Calculated properties

| Compound | Case | Method | Remark | Isotropic hyperfine parameter a for ⁴⁷Ti [MHz] |
|---|---|---|---|---|
| rutile TiO₂ | Ga-for-Ti substitution next to H at an interstitial site, charge -1, spin 1/2, about C1 symmetry, nucleus: Ti with 6 O at 1.95 to 2.04 Å, with the most spin | r2SCAN on HSE06 geometries | hardly checked against measurements for such a metal; much of the isotropic part may be the PAW potential's error; the orbital term is left out, and may be large; in a test radical the isotropic part was over 25% off the all-electron value | 8.45 |